According to r2SCAN+rVV10, Mn₄Co₃Ni (No. 139) (remark: doubtful: it includes the strain energy of another functional's geometry) has an energy of formation of -0.23 eV per atom.

According to PET-OMat-S (machine-learned potential), Mn₂Co₃CuNi₂ (No. 69) has a transverse speed of sound in a polycrystal of 2.722 km/s and an elastic Debye temperature of 402.8 K.

At the MACE-MPA-0 (machine-learned potential) level, Fe₆Al₂GaB₆ (No. 12) shows an energy of formation of -0.37 eV per atom.

According to r²SCAN, CrIr₅ (No. 189) (remark: doubtful: it includes the strain energy of another functional's geometry) has an energy of formation of -0.05 eV per atom.

At the r²SCAN level, the YFeGe₂(112̄0) surface (No. 166) (t_film = 4.0 Å) (remark: not the ground state) shows a net moment of 0.68 μB per atom.

According to HSE06, a neutral Zr-on-Sn antisite in Zr6CoSn2 (P-62m) (27-atom cell) (remark: doubtful: a missing or small moment may come from starting with too little spin, or none) has a density of states within about 0.4 eV of the Fermi level of 0.743 states/eV per atom.

According to r²SCAN, Sn substituting for Al (site 1 of 5) in Ti3Ru8Al5 (I4mm) (1 in 10) has a lattice constant a of 4.280 Å, a lattice constant c of 24.26 Å, a mean distance from the doped site to its 8 nearest neighbours of 2.675 Å and a change in volume per atom of 1.406 %.

At the SG4 level, neutral antisite Sn on the Si sublattice (Sn_Si) (site 4 of 5) in SnSi₅C₃Ge₃ (No. 25) (48-atom supercell, elemental reference states) (remark: doubtful: it includes the strain energy of another functional's geometry) shows a defect formation energy of 0.46 eV.

According to r2SCAN+rVV10, Pd₃Ni₃Ge₂Si (No. 157) has a density of states within about 0.4 eV of the Fermi level of 0.285 states/eV per atom.

At the TM level, a neutral Fe vacancy (site 4 of 4) in Fe15Si (Pm-3m) (32-atom cell) shows a density of states within about 0.4 eV of the Fermi level of 0.878 states/eV per atom, a spin polarisation near the Fermi level of -10.65 %, a net spin moment of the cell of 69.04 μB and a largest spin moment on one atom of 2.673 μB.

According to HSE06, the (110) surface of CdSiSb2 (I-42d) (6.7 Å film) has a surface energy of 0.50 J/m².

According to PET-OMAD-S (machine-learned potential), Y₃PtZn₃Si₂ (No. 189) has a shear modulus (Hill average) of 58.67 GPa, a Young's modulus (Hill average) of 145.6 GPa, an elastic constant C11 of 154.4 GPa, an elastic constant C12 of 40.70 GPa, an elastic constant C13 of 76.04 GPa and an elastic constant C33 of 156.1 GPa.

According to PBEsol, the (11-20) surface of LaAgSeTe (R-3m) (9.5 Å film) has an ionization potential of 4.64 eV.

According to LDA, Ti4MoWP4 (P4/m) has a calculated band gap of 0.00 eV.

According to rev-vdW-DF2, a Sc atom occupying a Hf lattice site (Sc_Hf) in 1T-hafnium ditelluride (substitution level 1/9) (remark: doubtful) has a density of states within about 0.4 eV of the Fermi level of 0.250 states/eV per atom.

According to TM, Sc substituting for In in AgInSe2 (R-3m) (1 in 7) has a density of states within about 0.4 eV of the Fermi level of 0.246 states/eV per atom.